formula  symmetry  theory  distance between the nearest gallium and fluorine atoms [Å]  distance between the nearest lead and fluorine atoms [Å]  distance between the nearest indium and fluorine atoms [Å]
GaInPbF6  P312  r2SCAN  1.91  2.45  2.77